First-principles data

Calculations on TlO3Cl [R3m] with DFT-PBEsol (remark: without LO-TO splitting) yield a highest Γ-point phonon frequency of 887 1/cm.

With DFT-r2SCAN, we obtain for antifluorite Mg₂Si ((110) plane strained biaxially by +3%, remaining dimensions unchanged) a total energy per atom referenced to zero strain of 16.75 meV per atom and a mean in-plane stress σ∥ (positive = tensile) of 3.954 GPa.